We ran r2SCAN+rVV10 shifted to the HSE06 gap on C10H18Cl2O2 (P21) and found that its n∞ is 1.62, its electronic dielectric constant is 2.64, its n(589 nm) is 1.64, its optical birefringence (λ → ∞) is 0.045, its Δn at 589 nm is 0.048 and its Abbe number Vd is 67.

When CaMnO6SrTi (Pma2) is calculated with r2SCAN+U shifted to the HSE06 gap, the n∞ is 2.39, the electronic dielectric constant is 5.72, the n(589 nm) is 2.61, the optical birefringence (λ → ∞) is 0.069, the Δn at 589 nm is 0.168 and the photon energy hν at the 1 per micron onset of direct absorption is 2.41 eV.

When RbUMoO6 (Imma) is calculated with r2SCAN+U shifted to the HSE06 gap, the n∞ is 2.38, the electronic dielectric constant is 5.65, the n(589 nm) is 2.62, the optical birefringence (λ → ∞) is 0.178, the Δn at 589 nm is 0.427 and the photon energy hν at the 1 per micron onset of direct absorption is 1.09 eV.

When PbCu2TeO6 (P1) is calculated with r2SCAN shifted to the HSE06 gap, the n∞ is 2.20, the electronic dielectric constant is 4.84, the n(589 nm) is 2.35, the optical birefringence (λ → ∞) is 0.192, the Δn at 589 nm is 0.317 and the Abbe number Vd is 7.2.

We ran r2SCAN+rVV10 shifted to the HSE06 gap on C14H4N2O8Zn2 (P42/mnm) and found that its n∞ is 1.57, its electronic dielectric constant is 2.46, its n(589 nm) is 1.60, its optical birefringence (λ → ∞) is 0.221, its Δn at 589 nm is 0.252 and its Abbe number Vd is 21.

When F5O2Ta (Imm2) is calculated with r2SCAN+rVV10 shifted to the HSE06 gap, the n∞ is 1.49, the electronic dielectric constant is 2.22, the n(589 nm) is 1.50, the optical birefringence (λ → ∞) is 0.010, the Δn at 589 nm is 0.011 and the Abbe number Vd is 61.

We ran r2SCAN shifted to the HSE06 gap on Cs2YbFe(CN)6 (Fm-3m) and found that its n∞ is 1.81, its electronic dielectric constant is 3.27, its n(589 nm) is 1.94, its photon energy hν at the 1 per micron onset of direct absorption is 2.60 eV, its calculated onset energy in excess of the band gap Eg is 0.03 eV and its photon energy hν at the 10 per micron onset of direct absorption is 2.69 eV.

When Cs2KBi (P63/mmc) is calculated with r2SCAN+rVV10 shifted to the HSE06 gap, the n∞ is 2.72, the electronic dielectric constant is 7.41, the n(589 nm) is 1.58, the optical birefringence (λ → ∞) is 0.087, the Δn at 589 nm is 1.548 and the photon energy hν at the 1 per micron onset of direct absorption is 0.87 eV.